First-principles data

When a (11-20)-cut slab of zinc selenide (approximately 8 Å thick, with S on the outermost Se sites) is calculated with DFT (PBE), the average nearest-neighbor distance is 2.333 Å, the geometric thickness (center to center of the outermost atoms) is 5.990 Å and the substituent–host NN distance in the slab is 2.278 Å.
When the (11-20) surface of NiCuAl3 (P3m1) (4.1 Å film) is calculated with DFT (PBEsol), the average nearest-neighbor distance is 2.420 Å, the slab thickness between the outermost nuclei is 2.216 Å and the separation of the closest pair of atoms is 2.403 Å.
We ran DFT (PBEsol) on the (111) surface of RhAl3 (Pm-3m) (17.7 Å film) and found that its average nearest-neighbor distance is 2.635 Å, its slab thickness between the outermost nuclei is 15.82 Å and its separation of the closest pair of atoms is 2.570 Å.
When B3AlN4(11-20) (P3m1, No. 156) (d_slab = 6.7 Å) is calculated with DFT (PBEsol), the average nearest-neighbor distance is 1.545 Å, the slab thickness between the outermost nuclei is 6.094 Å and the separation of the closest pair of atoms is 1.411 Å.
When W3Ge2Si4(010) (Fmm2, No. 42) (d_slab = 20.6 Å) is calculated with DFT (PBEsol), the average nearest-neighbor distance is 2.571 Å, the slab thickness between the outermost nuclei is 18.74 Å and the separation of the closest pair of atoms is 2.470 Å.
We ran DFT (PBE) on LaCuSbO(100) (P4/nmm, No. 129) (d_slab = 6.1 Å) and found that its average nearest-neighbor distance is 2.415 Å, its slab thickness between the outermost nuclei is 4.233 Å and its separation of the closest pair of atoms is 2.278 Å.
When CuZnS2(010) (Pmc2_1, No. 26) (d_slab = 19.5 Å) is calculated with DFT (PBE), the average nearest-neighbor distance is 2.279 Å, the slab thickness between the outermost nuclei is 17.53 Å and the separation of the closest pair of atoms is 2.227 Å.
When the (100) surface of beta-Ga2O3 (C2/m) (12.1 Å film) is calculated with DFT (PBE), the average nearest-neighbor distance is 1.889 Å, the slab thickness between the outermost nuclei is 10.22 Å and the separation of the closest pair of atoms is 1.852 Å.
When a (100) film of ThCu2Ge2 (about 8 Å thick (on the ordered crystal's own axes), with Ni for the outermost Cu) is calculated with DFT (PBEsol), the average nearest-neighbor distance is 2.479 Å, the geometric thickness (center to center of the outermost atoms) is 6.687 Å and the substituent–host NN distance in the slab is 2.324 Å.
We ran DFT (PBE) on the (10-10) surface of WTiC2 (R-3m) (3.5 Å film) and found that its average nearest-neighbor distance is 2.050 Å, its slab thickness between the outermost nuclei is 2.556 Å and its separation of the closest pair of atoms is 2.008 Å.
We ran PBE+D3(BJ) on an ultrathin sheet of gallium(II) sulfide (R-3m, No. 166) (layer count 3) and found that its average nearest-neighbor distance is 2.358 Å, its geometric thickness (center to center of the outermost atoms) is 20.07 Å and its average interlayer distance d is 7.709 Å.
We ran DFT (PBEsol) on the (110) surface of B2 NiAl (Pm-3m) (14.2 Å film) and found that its average nearest-neighbor distance is 2.451 Å, its slab thickness between the outermost nuclei is 12.32 Å and its separation of the closest pair of atoms is 2.392 Å.
When a sheet of MoSSe (Imm2) (1 layer) is calculated with PBE+D3(BJ), the average nearest-neighbor distance is 2.442 Å, the geometric thickness (center to center of the outermost atoms) is 3.390 Å, the cell length a is 3.217 Å and the lattice constant b is 5.564 Å.
We ran DFT (PBEsol) on tetragonal tungsten trioxide(100) (P4/ncc, No. 130) (d_slab = 7.9 Å) and found that its average nearest-neighbor distance is 1.770 Å, its slab thickness between the outermost nuclei is 7.921 Å and its separation of the closest pair of atoms is 1.699 Å.
When RbFeS2(001) (C2/c, No. 15) (d_slab = 9.5 Å) is calculated with DFT (PBEsol), the average nearest-neighbor distance is 2.403 Å, the slab thickness between the outermost nuclei is 9.285 Å and the separation of the closest pair of atoms is 2.054 Å.
We ran DFT (PBE) on chromium(110) (Im-3m, No. 229) (d_slab = 10.1 Å) (remark: doubtful) and found that its average nearest-neighbor distance is 2.407 Å, its slab thickness between the outermost nuclei is 7.898 Å and its separation of the closest pair of atoms is 2.392 Å.
We ran DFT (PBEsol) on ferroelectric orthorhombic hafnium oxide(100) (d_slab = 10.5 Å) and found that its average nearest-neighbor distance is 2.008 Å, its slab thickness between the outermost nuclei is 9.560 Å and its separation of the closest pair of atoms is 1.917 Å.
When a (100)-cut slab of manganese phosphide (approximately 8 Å thick, with B on the outermost P sites) is calculated with DFT-LDA, the average nearest-neighbor distance is 2.114 Å, the geometric thickness (center to center of the outermost atoms) is 5.938 Å and the substituent–host NN distance in the slab is 2.008 Å.
When Fe2P-type Pt2Ge(10-10) (P-62m, No. 189) (d_slab = 17.6 Å) is calculated with DFT (PBEsol), the average nearest-neighbor distance is 2.481 Å, the slab thickness between the outermost nuclei is 15.84 Å and the separation of the closest pair of atoms is 2.366 Å.
We ran DFT (PBEsol) on AgAl4(100) (C2/m, No. 12) (d_slab = 8.2 Å) and found that its average nearest-neighbor distance is 2.734 Å, its slab thickness between the outermost nuclei is 7.080 Å and its separation of the closest pair of atoms is 2.723 Å.
When RuIr(10-11) (R-3m, No. 166) (d_slab = 9.4 Å) is calculated with DFT (PBE), the average nearest-neighbor distance is 2.626 Å, the slab thickness between the outermost nuclei is 8.527 Å and the separation of the closest pair of atoms is 2.579 Å.
When the (0001) surface of Mo3TlTe3 (P63/m) (9.2 Å film) is calculated with DFT (PBE), the average nearest-neighbor distance is 2.789 Å, the slab thickness between the outermost nuclei is 7.130 Å and the separation of the closest pair of atoms is 2.437 Å.
We ran DFT (PBEsol) on SnSiO4(100) (P-42_1m, No. 113) (d_slab = 8.9 Å) and found that its average nearest-neighbor distance is 1.802 Å, its slab thickness between the outermost nuclei is 8.774 Å and its separation of the closest pair of atoms is 1.689 Å.
We ran DFT (PBE) on B31 nickel monosilicide(001) (d_slab = 5.6 Å) and found that its average nearest-neighbor distance is 2.248 Å, its slab thickness between the outermost nuclei is 4.010 Å and its separation of the closest pair of atoms is 2.223 Å.